DFT results

Ni at the Σ9 (111)/(-1-15)[1-10] asymmetric tilt grain boundary in fcc Cu, substituting for Cu, 1.0 solute atoms per nm² | r2SCAN meta-GGA (remark: a lower structure may exist; the solute's site lies off the boundary plane) | shortest Ni-Cu distance: 2.40 Å | Bader charge of the Ni solute: -0.11 e | expansion normal to the boundary, relative to the clean one: 0.00 Å